First-principles data

1. NiPt (111) (space group Fd-3m, cubic): r2SCAN meta-GGA (remark: on the Ni3Pt side of (111), with the saddle 0.16 eV below the gas) r2SCAN E_act for surface dissociation of H2O (gas-phase initial state) 0.00 eV
2. NbRuAu (001) (space group Pmma, orthorhombic): r2SCAN meta-GGA (remark: on (001), next to Au) r2SCAN E_act for surface dissociation of H2O (gas-phase initial state) 1.73 eV, ΔE‡_diss(H2O*, r²SCAN) 1.99 eV, r2SCAN TS energy for H2O dissociation relative to the gas-phase molecule and clean surface 1.73 eV, r²SCAN co-adsorption energy of adjacent H2O fragments 1.15 eV